{"compound": "Mo0.5W0.5Se2/MoSe2 vdW heterojunction", "method": "r2SCAN+rVV10 with HSE06 band edges", "conduction band offset (Mo0.5W0.5Se2 relative to MoSe2) [eV]": 0.157}